Computed values

Compound, Space group, System, Method, Result
barium copper selenide (BaCu2Se2), "P-3m1, trigonal", on the lattice of SrCu2Se2, DFT-HSE06, average distance from each atom to its closest neighbor 2.595 Å; mean distance between the barium site and the 6 closest atoms 3.124 Å
ordered OsSi0.75Ge0.25, "R3, rhombohedral", on the lattice of V4Si3Ge, DFT-r2SCAN, average distance from each atom to its closest neighbor 2.380 Å; mean distance between the osmium site and the 13 closest atoms 2.716 Å
potassium lutetium oxide (KLuO2), "P63/mmc, hexagonal", on the lattice of KYO2, DFT-r2SCAN, average distance from each atom to its closest neighbor 2.418 Å; mean distance between the lutetium site and the 6 closest atoms 2.286 Å
ordered Ga0.75Al0.25P, "P3m1, trigonal", on the lattice of Ga3AlAs4, DFT-r2SCAN, average distance from each atom to its closest neighbor 2.451 Å; mean distance between the phosphorus site and the 4 closest atoms 2.455 Å
tantalum palladium silicide (TaPdSi), "P-62m, hexagonal", on the lattice of ZrPdSi, DFT-r2SCAN, average distance from each atom to its closest neighbor 2.575 Å; mean distance between the tantalum site and the 11 closest atoms 2.912 Å
SnMoS4, Cm, "+4.5% biaxial strain in the (100) plane, other dimensions held", rVV10, average distance from each atom to its closest neighbor 2.475 Å; distance from molybdenum to the closest atom in its first coordination shell 2.336 Å; longest Mo–X distance (X = first-shell neighbor) 2.557 Å
alpha-CaF2, -, +2.25% shear strain between [001] and [110], DFT-r2SCAN, average distance from each atom to its closest neighbor 2.338 Å; distance from fluorine to the closest atom in its first coordination shell 2.338 Å; longest F–X distance (X = first-shell neighbor) 2.374 Å
ordered In0.5Ga0.5P0.5Sb0.5, "Pmn21, orthorhombic", on the lattice of InGaAsSb, DFT-r2SCAN, average distance from each atom to its closest neighbor 2.539 Å; mean distance between the phosphorus site and the 4 closest atoms 2.524 Å
Hf2Ge, I4/mcm, "+4.5% uniaxial strain along [100], other dimensions held", DFT-r2SCAN, average distance from each atom to its closest neighbor 2.784 Å; distance from hafnium to the closest atom in its first coordination shell 2.857 Å; longest Hf–X distance (X = first-shell neighbor) 3.682 Å
CsKSn2O3, C2, on the lattice of CsKPb2O3, DFT-r2SCAN, average distance from each atom to its closest neighbor 2.335 Å; mean distance between the tin site and the 3 closest atoms 2.059 Å
NO2SrV, "Ima2, orthorhombic", on the lattice of SrTaNO2, DFT-r2SCAN, average distance from each atom to its closest neighbor 2.019 Å; mean distance between the vanadium site and the 6 closest atoms 2.030 Å
SnGe7C2, I-4m2, "+2% biaxial strain in the (100) plane, other dimensions held", DFT-r2SCAN, average distance from each atom to its closest neighbor 2.284 Å; distance from tin to the closest atom in its first coordination shell 2.634 Å; longest Sn–X distance (X = first-shell neighbor) 2.636 Å
CuPO4, I-4, on the lattice of CuAsO4, DFT-r2SCAN, average distance from each atom to its closest neighbor 1.596 Å; mean distance between the phosphorus site and the 4 closest atoms 1.543 Å
AlRu intermetallic, "P21/m, monoclinic", on the lattice of AlCu, DFT-r2SCAN, average distance from each atom to its closest neighbor 2.494 Å; mean distance between the ruthenium site and the 11 closest atoms 2.700 Å
CaPtCu2 intermetallic, "R3m, rhombohedral", on the lattice of CaNiCu2, DFT-r2SCAN, average distance from each atom to its closest neighbor 2.512 Å; mean distance between the platinum site and the 7 closest atoms 2.565 Å
wurtzite MgSe, P63mc, "+2% biaxial strain in the (0001) plane, other dimensions held", DFT-r2SCAN, average distance from each atom to its closest neighbor 2.606 Å; distance from selenium to the closest atom in its first coordination shell 2.606 Å; longest Se–X distance (X = first-shell neighbor) 2.612 Å